First-principles data

Q: What does PET-OMat-S (machine-learned potential) give for orthorhombic AlAsGa2P2 (Imm2) (remark: without LO-TO splitting)?
A: The maximum zone-center phonon frequency (no LO-TO splitting) is 417 cm^-1.

Q: What does MACE-MPA-0 (machine-learned potential) give for tetragonal LiNaO4SiSr (I-4)?
A: The bulk modulus B is 82 GPa.

Task: estimate the WC result for cubic Ag4BiSn (F-43m).
Answer: mean atomic volume 20.7 A^3/atom

Task: estimate the PBEsol result for orthorhombic Cu5Pd (Cmmm).
Answer: mean atomic volume 11.9 A^3/atom

Q: What does HSE06 give for tetragonal GeO2Sn (P4mm) (remark: doubtful: it includes the strain energy of another functional's geometry)?
A: The mixing energy relative to SnO and GeO in the P4/nmm structure is 18.50 meV per atom.

Task: estimate the MACE-MPA-0+D3(BJ) (machine-learned potential) result for orthorhombic O4SnSr2 (Cmce) ((100) in-plane biaxial strain of -3%, no out-of-plane cell relaxation).
Answer: E_strain 27.52 meV per atom and ⟨σ∥⟩ (tension positive) -10.57 GPa

Task: estimate the GFN1-xTB (tight binding) result for rock-salt InN (Fm-3m) (uniaxial strain ∥ [110]: +3%).
Answer: lowest optical phonon frequency at Γ (imaginary shown as negative) 237.0 cm^-1

Q: What does vdW-DF3-opt1 give for monoclinic Al2O5SSi2 (Cm)?
A: The mean atomic volume is 11.9 A^3/atom.

Q: What does TM give for Ga5PAs4 (I-4m2)?
A: The CBM effective mass is 0.07 m_0.

Q: What does PBEsol give for hexagonal BaLiSn (P6_3/mmc)?
A: The elastic modulus C33 is 19.61 GPa, the elastic modulus C44 is 6.45 GPa, the direction-averaged ωp is 3.059 eV, the in-plane Drude plasma frequency is 2.586 eV, the free-carrier plasma energy in the c direction is 3.835 eV and the mean ρ0 × λ over crystal directions is 17.49 10⁻¹⁶ Ω m².

Task: estimate the B3PW91 result for PoTeSe4 (P2/m) (+3.6% shear strain between [100] and [010]) (remark: doubtful: the k-points may have missed a band edge, or a crossing of bands).
Answer: calculated VBM–CBM gap 0.97 eV

Task: estimate the PBEsol result for rhombohedral Cl6In2Pb (R3) (remark: without LO-TO splitting).
Answer: maximum zone-center phonon frequency (no LO-TO splitting) 268 cm^-1

Task: estimate the PET-OMat-S (machine-learned potential) result for L12 GeNi3 (uniaxial strain ∥ [111]: -0.8%).
Answer: E_strain 0.610 meV per atom and σ (uniaxial, tension positive) -2.187 GPa

Q: What does HSE06 give for monoclinic GaIn3P2Sb2 (C2/m)?
A: The lowest optical phonon frequency at Γ (imaginary shown as negative) is -66.65 cm^-1.

Q: What does r²SCAN give for tetragonal Al5PtRu4 (P4/mmm) (same cell size and shape as Co4PtAl5)?
A: The lowest optical phonon frequency at Γ (imaginary shown as negative) is 84.88 cm^-1.

Task: estimate the SCAN result for rhombohedral Ba2Cl6CsNa (R3).
Answer: CBM effective mass 0.47 m_0

Q: What does PET-OMAD-S (machine-learned potential) give for monoclinic GaSc3Se4Te2 (C2)?
A: The mean atomic volume is 25.7 A^3/atom.

Q: What does r²SCAN give for Sc2S (I4/mmm)?
A: The average DOS within approximately ±0.2 eV of the Fermi level is 0.685 states/eV per atom.

Task: estimate the r²SCAN result for orthorhombic GaN4Sc3 (Pmmm) ((010) in-plane biaxial strain of +0.8%).
Answer: mean atomic volume 11.1 A^3/atom

Q: What does PBEsol give for tetragonal HgMgN2Sr (I4mm)?
A: The mean atomic volume is 17.0 A^3/atom.

Q: What does rev-vdW-DF2 give for HfAg5 (P4/mmm)?
A: The calculated VBM–CBM gap is 0.00 eV.

Q: What does LDA give for tetragonal AlInZr6 (P4/mmm)?
A: The average DOS within approximately ±0.2 eV of the Fermi level is 0.755 states/eV per atom.

Task: estimate the PET-MAD-S 1.6 (machine-learned potential) result for In5GaP4Sb2 (P3m1).
Answer: bulk modulus B 56 GPa

Q: What does r²SCAN give for tetragonal AlRu (I4_1/amd)?
A: The resistivity–mean free path product in the basal plane is 7.630 10⁻¹⁶ Ω m² and the ρ0λ along c is 14.24 10⁻¹⁶ Ω m².

Task: estimate the rev-vdW-DF2 result for tetragonal As2CaIrRu (I-4m2).
Answer: mean atomic volume 18.7 A^3/atom

Task: estimate the r²SCAN result for monoclinic Si2Sn (C2/m).
Answer: heat of formation 0.10 eV atom⁻¹

Task: estimate the HSE06 result for Ta2V2C3 (R3m).
Answer: mean atomic volume 10.9 A^3/atom

Task: estimate the r²SCAN result for RuPtO4 (Cmmm) (remark: doubtful).
Answer: lowest optical phonon frequency at Γ (imaginary shown as negative) 116.9 cm^-1

Q: What does HSE06 give for cubic Al4LuNb (F-43m)?
A: The isotropic shear modulus μ (Hill approximation) is 92.12 GPa, the VRH Young's modulus is 218.7 GPa, the elastic modulus C11 is 247.4 GPa, the elastic modulus C12 is 50.82 GPa, the elastic modulus C44 is 88.22 GPa and the Poisson's ratio (Hill) is 0.187.

Q: What does PBEsol give for Sc3NiAu2 (P4/mmm) (on the lattice of Sc3NiZn2)?
A: The average DOS within approximately ±0.2 eV of the Fermi level is 0.774 states/eV per atom, the direction-averaged ωp is 5.628 eV, the in-plane Drude plasma frequency is 5.960 eV, the free-carrier plasma energy in the c direction is 4.897 eV, the mean ρ0 × λ over crystal directions is 8.577 10⁻¹⁶ Ω m² and the resistivity–mean free path product in the basal plane is 8.069 10⁻¹⁶ Ω m².

Task: estimate the PET-MAD-S 1.6 (machine-learned potential) result for Sn5Pb4Si3 (P3m1).
Answer: lowest optical phonon frequency at Γ (imaginary shown as negative) 17.45 cm^-1

Q: What does PBEsol give for Na2SnSTe2 (P3m1)?
A: The mean atomic volume is 27.1 A^3/atom.